{"formula": "trigonal HfSnS4", "sg": "P-3m1", "xc": "r²SCAN+D3(BJ)", "volume [Å³ per atom]": 22.6}